Simulation summary

formula  symmetry  system  functional  remark  result
Cu1 Mn4 O8(100) slab  C2/m  3.8 Å thick film  PBEsol  -  WF 5.35 eV
Au6 Sc1 Zr2(010) slab  C2/m  23.0 Å thick film  HISS  -  WF 4.58 eV
Ca1 I1 Te1 Tl1  R3m  neutral V_Ca center, 28 atoms per supercell  rVV10  doubtful: the moment doesn't fit the electron count, so bands are partly filled on this k-mesh  total spin moment per cell 0.989 Bohr magnetons; maximum atom-resolved spin moment 0.148 Bohr magnetons
Sc2HfN2  R-3m  neutral Sc vacancy, 35-atom cell  HSE06  -  electronic DOS in a window of about ±0.4 eV centered on the Fermi energy 0.382 states/eV per atom
Mg1 S4 Y2  Cmc2₁  neutral Y_Mg center, pure-element reservoirs, 28-atom supercell  r²SCAN  doubtful: it includes the strain energy of another functional's geometry  defect formation enthalpy ΔH_f -1.20 eV
Sc4AgCu2Ga  R-3m  (10-10) surface, 5.4 Å film  vdW-DF2  -  electronic DOS in a window of about ±0.2 eV centered on the Fermi energy 0.948 states/eV per atom
MgLa2Zn  Fm-3m  -  PET-MAD-S 1.6 (machine-learned potential)  -  volume per atom 28.8 Å³ per atom
Cl6 K2 Sn1 Sr1  R3  neutral Liᵢ center, 30 atoms per supercell  PBEsol  -  total spin moment per cell 0.993 Bohr magnetons; maximum atom-resolved spin moment 0.335 Bohr magnetons
CuAlTe2  -  sheet  r²SCAN  -  ionisation energy 4.76 eV
Cr1 Cu1 Pt6  Fm-3m  neutral V_Cu center, 32 atoms per supercell  LDA  -  electronic DOS in a window of about ±0.4 eV centered on the Fermi energy 1.133 states/eV per atom; near-E_F spin polarization 20.19 %; maximum atom-resolved spin moment 2.475 Bohr magnetons
Al1 Cu1 Ni1 Zr1  P-3m1  -  WC  -  electronic DOS in a window of about ±0.4 eV centered on the Fermi energy 0.543 states/eV per atom
As1 La5 P4  Immm  -  SevenNet-l3i5 (machine-learned potential)  -  formation energy per atom -1.61 eV atom⁻¹
Au2 Cu2 Sn1  P4/mbm  neutral V_Sn center, 30 atoms per supercell  r²SCAN  -  electronic DOS in a window of about ±0.4 eV centered on the Fermi energy 0.282 states/eV per atom
Pb1 Te2(001) slab  Pnnm  11.8 Å thick film  HISS+SOC  -  electron affinity (EA) 4.39 eV
B6 Ca1 Cr2  Immm  Co_Cr center, 1/6 substitution  PBEsol  -  lattice parameter a 3.029 Å; lattice constant b 6.465 Å; c lattice constant 8.237 Å; mean dopant–neighbour distance over the 10 closest atoms 2.156 Å; relative change in mean atomic volume -0.501 %
Ga6 La1 Ni2 Pt2  Amm2  -  r²SCAN  -  average distance between Ni and its 8 nearest neighbours 2.532 Å
Rb2 S3 Si1  C2/m  -  HSE06  -  lattice parameter a 13.50 Å; lattice constant b 6.927 Å; c lattice constant 9.734 Å
Ba2 F6 Mg1  -  (100)-oriented slab, slab thickness of about 8 Å, indexed in the ordered cell, F atoms nearest the surface replaced with H  PBEsol  -  ionisation energy 4.72 eV
As1 Hg2 K2 Sb1  P3m1  -  r2SCAN+D4  -  volume per atom 31.6 Å³ per atom
Ca2LaCu  P4mm  (110) surface, 10.2 Å film  r²SCAN  -  electronic DOS in a window of about ±0.2 eV centered on the Fermi energy 1.050 states/eV per atom
Rh4 Sc1(110) slab  I4/m  4.3 Å thick film  SCAN+rVV10  -  WF 4.56 eV
Cu7 Ni1 Zn4  P-1  neutral V_Cu center (next to 6 Cu and 6 Zn), 24 atoms per supercell  r2SCAN+rVV10  -  electronic DOS in a window of about ±0.4 eV centered on the Fermi energy 0.326 states/eV per atom
Cu1 Ni1 Zr2  P2₁/m  -  vdW-DF-C09  -  electronic DOS in a window of about ±0.2 eV centered on the Fermi energy 0.833 states/eV per atom
CdIn2O4  I41/amd  Y substituting for Cd, 1 in 4  LDA  doubtful: it includes the strain energy of another functional's geometry  substitution energy E_sub -5.06 eV